First-principles data

According to r2SCAN, La4Ni3Sb8 in Fmm2, #42 has an electronic DOS in a window of about ±0.4 eV centered on the Fermi energy of 0.546 states/eV per atom.
According to SOGGA, a N substitutional on Te in CdI2-type palladium ditelluride (1 out of 18) has an electronic DOS in a window of about ±0.4 eV centered on the Fermi energy of 0.502 states/eV per atom.
According to LDA, P substituting for N in In3NAsSb in Imm2 (1 in 5) has an electronic DOS in a window of about ±0.4 eV centered on the Fermi energy of 0.217 states/eV per atom.
At the r2SCAN level, a Fe substitutional on Ir in Br5ClCs2Ir in I4mm, #107 (1 out of 4) shows an electronic DOS in a window of about ±0.4 eV centered on the Fermi energy of 0.619 states/eV per atom, a spin polarisation near the Fermi level of -29.18 %, a cell spin magnetic moment of 8.235 Bohr magnetons and a largest on-site spin moment of 3.871 Bohr magnetons.
At the r2SCAN+rVV10 level, a Pb substitutional on Al (next to 8 Al and 4 Ta) in Al5Ta4 in I4/mmm, #139 (1 out of 15) shows an electronic DOS in a window of about ±0.4 eV centered on the Fermi energy of 0.414 states/eV per atom.
According to HSE06, a Pb substitutional on Si in Hf3Si2 in P4/mbm, #127 (1 out of 12) has an electronic DOS in a window of about ±0.4 eV centered on the Fermi energy of 0.503 states/eV per atom.
According to HSE06, an O substitutional on N (site 2 of 3) in CN5Nb6 in P-6m2, #187 (1 out of 20) has an electronic DOS in a window of about ±0.4 eV centered on the Fermi energy of 0.161 states/eV per atom.
At the r2SCAN+SOC level, a neutral Bi-site vacancy in BiScZr in I4/mmm, #139 (simulation box of 30 atoms) shows an electronic DOS in a window of about ±0.4 eV centered on the Fermi energy of 1.013 states/eV per atom.